ordered Ta0.125Nb0.875 [I4/mmm, tetragonal]; r²SCAN+SOC; mean density of states in a window of roughly ±0.2 eV centred on EF: 1.453 states/eV per atom
Zr3Pd2In [P4/mmm]; mTASK; mean density of states in a window of roughly ±0.2 eV centred on EF: 0.702 states/eV per atom
ScIn4GaN6 [Cm, monoclinic]; DFT (r2SCAN); a-axis lattice constant: 12.70 Å; lattice parameter b: 3.472 Å; unit cell dimension c: 8.235 Å
Ir2Rh (001) [I4_1/amd, tetragonal], 22.9 Å thick layer; DFT (LDA); mean density of states in a window of roughly ±0.2 eV centred on EF: 1.121 states/eV per atom
ScTiNi4AlGa [Imm2, orthorhombic]; rMS-RPBEl (remark: doubtful: it includes the strain energy of another functional's geometry); formation enthalpy: -0.57 eV/atom
BaInO3 [Pm-3m, cubic], neutral Ba vacancy (VBa), relative to the pure elements, supercell of 35 atoms; optPBE-vdW (remark: doubtful: it includes the strain energy of another functional's geometry); formation energy E_f: 9.41 eV
LaPtAs, thin (110)-oriented layer, thickness ≈ 7 Å, indices referred to the ordered cell, Y substituted for the outermost La; DFT-PBEsol (remark: doubtful); work function Φ: 3.97 eV
Al6AsSb5 [Pmm2, orthorhombic], neutral Sb vacancy (VSb) (site 2 of 3), relative to the pure elements, supercell of 48 atoms; DFT (LDA) (remark: doubtful: it includes the strain energy of another functional's geometry); formation energy E_f: 3.52 eV
Fr2KAlCl6 [Fm-3m, cubic], substitutional Sr on the K site (SrK), on 1 of 4 sublattice sites; DFT (r2SCAN) (remark: doubtful); energy of substitution: 1.19 eV
Mg3Pd12Ag [P4/mmm, tetragonal], neutral H interstitial (H_i), relative to the pure elements, supercell of 32 atoms; DFT (r2SCAN); formation energy E_f: -0.27 eV
Y2MnSe4 [Fd-3m, cubic], neutral Cu interstitial (Cu_i), 28-atom supercell; DFT (r2SCAN) (remark: doubtful: the moment doesn't fit the electron count, so bands are partly filled on this k-mesh); net spin magnetisation per cell: 19.82 Bohr magnetons; maximum local spin moment: 4.477 Bohr magnetons
HfTi2N [Cmmm, orthorhombic], substitutional Pb on the Ti site (PbTi), on 1 of 18 sublattice sites; mBEEF; mean density of states in a window of roughly ±0.4 eV centred on EF: 0.573 states/eV per atom